Simulation summary

formula	space group	functional	formation energy [eV/atom]
Cd12Ge17B8O58	No. 81	DFT-LDA	-2.00
RbTbSe2	R-3m	BLYP	-1.81